First-principles data

Task: estimate the PBEsol+U result for Zn4SiGeO8 (F-43m) (remark: doubtful: it includes the strain energy of another functional's geometry).
Answer: enthalpy of mixing ΔH_mix from the Fd-3m end members Zn2GeO4 and Zn2SiO4 3.865 meV/atom